Simulation summary

InSr2Te4Y (P2/m, monoclinic) by PBEsol (remark: without LO-TO splitting) -> highest zone-center phonon frequency 163 cm-1
SbScSe3, atomically thin sheet, +1.6% in-plane biaxial strain by r2SCAN (remark: without LO-TO splitting) -> highest zone-center phonon frequency 266 cm-1